First-principles data

crystal & space group & theory & remark & E$_{form}$ [eV atom⁻¹] & measured \\
\hline
AlGaNAs & P$\bar{4}$m2, tetragonal & DFT (LDA) & - & -0.48 & - \\
Ta3B2S & P63/mmc & DFT (LDA) & - & -0.85 & - \\
BaCaZnBi2 & Cmc21 & SCAN & doubtful: it includes the strain energy of another functional's geometry & -0.83 & - \\
Bi$_2$Se$_3$ & P2$_1$/m, monoclinic & r2SCAN+rVV10 & - & -0.42 & Bi2Se3 (R-3m): formation enthalpy -33.9 kcal/mol (298 K, vapour pressure) \\